{"compound": "α-SiO2 (cristobalite) (101) functionalized with 4.9 NH2 groups per nm²", "system": "etch step (*O)2Si(OH)2 + H2O(g) → (*O)Si(OH)3 + *OH (H2O breaking the Si-O back bond; once the site has reacted with 1 H2O), periodic slab with a lateral area of 1.63 nm²", "method": "HSE06-D3(BJ)//r2SCAN+rVV10 with a ωB97M-V cluster correction", "remark": "r2SCAN+rVV10 missed its lab check on barriers; the surface is metastable, as it has a lower form", "activation energy from the adsorbed state [eV]": 1.58, "ΔETS vs. isolated reactants [eV]": 1.10, "energy barrier for the reverse reaction [eV]": 0.98}
{"compound": "bare β-Si3N4(0001)", "system": "reaction SiH(NMe2)3 → SiH(NMe2)2* + NMe2* (dissociative adsorption), periodic cell with a 1.50 nm² cross section", "method": "rev-vdW-DF2//r2SCAN+rVV10", "remark": "r2SCAN+rVV10 missed its lab check on barriers; a higher saddle may lie on the way", "activation energy from the adsorbed state [eV]": 1.11, "ΔETS (vs. separated reactants) [eV]": -2.52, "backward energy barrier [eV]": 0.02}
{"compound": "Si(110) with a monolayer of H (one on each outermost Si atom)", "system": "etch step (*Si)(*SiH)2Si(OCH3) + HCl(g) → (*Si)(*SiH)SiCl(OCH3) + *SiH2 (HCl breaking the Si-Si chain bond), periodic slab with a lateral area of 1.25 nm²", "method": "HSE06-D3(BJ)//r2SCAN+rVV10", "remark": "r2SCAN+rVV10 missed its lab check on barriers", "activation energy from the adsorbed state [eV]": 1.70, "ΔETS vs. isolated reactants [eV]": 1.45, "energy barrier for the reverse reaction [eV]": 1.19, "overall activation barrier ΔE‡ (largest uphill difference between any state and a subsequent one) [eV]": 1.70}
{"compound": "Ge(100)-(2×1), with one H on each dimer atom", "system": "etch step (*Ge)2(*GeH)Ge(CH3) + H2O(g) → (*Ge)2Ge(CH3)(OH) + *GeH2 (H2O breaking the Ge-Ge dimer bond), 1.28 nm² cell", "method": "r2SCAN+rVV10", "remark": "this method missed its lab check on barriers", "activation energy from the adsorbed state [eV]": 1.37, "ΔETS vs. isolated reactants [eV]": 1.15, "energy barrier for the reverse reaction [eV]": 1.08, "overall activation barrier ΔE‡ (largest uphill difference between any state and a subsequent one) [eV]": 1.37}